Simulation summary

Calculations on the (Ta_{Hf} + Sr_{Hf}) complex in ZrHfO4 (space group Pc) (polar orthorhombic phase, Hf and Zr in alternate (001) planes, charge -2, spin 1/2, about C1 symmetry, nucleus: Hf with 7 O at 2.03 to 2.26 Å, 3.75 Å from the atom with the most spin) with PBEsol on HSE06 geometries yield a Voronoi atomic spin population ρ of 0.009 electrons.

With PBEsol on HSE06 geometries, we obtain for the (Cr_{i} + Ga_{Si}) complex in diamond cubic Si (space group Fd-3m) (charge +1, spin 2, about Cs symmetry, nucleus: Si with 4 Si at 2.33 to 2.42 Å and 1 Cr at 2.52 Å, 2.52 Å from the atom with the most spin, mean of 2 alike) a Voronoi atomic spin population ρ of 0.093 electrons.

With r2SCAN on HSE06 geometries, we obtain for Tc_{Si} in zinc-blende SiGe (an ordered alloy, charge 0, spin 1/2, about D2d symmetry, nucleus: Ge with 3 Si at 2.40 to 2.41 Å and 1 Tc at 2.42 Å, 2.42 Å from the atom with the most spin, mean of 4 alike) a Voronoi atomic spin population ρ of -0.020 electrons.

Calculations on the (Lu_{Hf} + F_{O}) complex in monoclinic HfO2 (space group P2_1/c) (charge +1, spin 1/2, on the O site with 3 Hf at a mean 2.08 Å, about C1 symmetry, nucleus: Hf with 7 O at 2.06 to 2.18 Å, 2.13 Å from the atom with the most spin) with r2SCAN on HSE06 geometries yield a Voronoi atomic spin population ρ of -0.018 electrons.

With DFT-HSE06, we obtain for the (Ga_{Si} + Cl_{C}) complex in 4H-SiC (space group P6_3mc) (4H polytype, charge +1, spin 1/2, on the hexagonal site of C and the hexagonal site of Si, about Cs symmetry, nucleus: Si with 4 C at 1.87 to 1.90 Å, 3.15 Å from the atom with the most spin, mean of 2 alike) a Voronoi atomic spin population ρ of 0.014 electrons, an atomic s spin population ρs (PAW sphere) of 0.003 electrons, a PAW-sphere p spin population of the atom of 0.004 electrons and a d-orbital spin population in the atom's PAW sphere of 0.001 electrons.

Calculations on P_{Ga} in zinc-blende GaP (space group F-43m) (charge +1, spin 1/2, about C3v symmetry, nucleus: Ga with 4 P at 2.35 to 2.43 Å, 4.57 Å from the atom with the most spin, mean of 6 alike) with DFT-HSE06 yield a Voronoi atomic spin population ρ of 0.001 electrons, a PAW-sphere p spin population of the atom of -0.001 electrons and a d-orbital spin population in the atom's PAW sphere of 0.001 electrons.

With DFT-HSE06, we obtain for Li on Zn's site next to Zn on Ga's site in InGaZnO4 (space group P2/m) (Ga and Zn ordered in rows, charge +1, spin 3/2, about C1 symmetry, nucleus: Ga with 5 O at 1.87 to 2.14 Å, 1.91 Å from the atom with the most spin) a Voronoi atomic spin population ρ of -0.011 electrons, an atomic s spin population ρs (PAW sphere) of -0.005 electrons and a PAW-sphere p spin population of the atom of -0.010 electrons.

Calculations on the (N_{O} + Ge_{La}) complex in hexagonal La2O3 (charge +1, spin 1/2, on the O site with 4 La at a mean 2.39 Å, about C1 symmetry, nucleus: La with 6 O at 2.33 to 2.64 Å and 1 N at 3.26 Å, 3.26 Å from the atom with the most spin) with r2SCAN on HSE06 geometries (remark: this charge is never the stable one) yield a Voronoi atomic spin population ρ of -0.001 electrons.

With r2SCAN on HSE06 geometries, we obtain for the (V_{Ga} + Si_{Ga}) complex in zinc-blende GaAs (charge -1, spin 1/2, about C1 symmetry, nucleus: Ga with 4 As at 2.45 to 2.48 Å, 2.45 Å from the atom with the most spin) a Voronoi atomic spin population ρ of 0.013 electrons.

Calculations on the (V_{O} + La_{Hf}) complex in zircon-type HfSiO4 (charge -2, spin 1/2, about Cs symmetry, nucleus: La with 7 O at 2.32 to 2.62 Å, part of the defect, 3.41 Å from the atom with the most spin) with PBEsol on HSE06 geometries yield a Voronoi atomic spin population ρ of 0.186 electrons.

Calculations on Hf on C's site in C (space group Fd-3m) (charge -1, spin 1/2, about D2d symmetry, nucleus: C with 4 C at 1.51 to 1.54 Å, 5.07 Å from the atom with the most spin, mean of 8 alike) with r2SCAN on HSE06 geometries yield a Voronoi atomic spin population ρ of 0.002 electrons.

Calculations on the (Ge_{Zr} + Cl_{O}) complex in monoclinic ZrO2 (charge 0, spin 1/2, on the O site with 3 Zr at a mean 2.09 Å, about C1 symmetry, nucleus: Ge with 4 O at 1.82 to 2.16 Å and 1 Cl at 2.43 Å, part of the defect and with the most spin) with PBEsol on HSE06 geometries (remark: this charge is never the stable one) yield a Voronoi atomic spin population ρ of 0.382 electrons.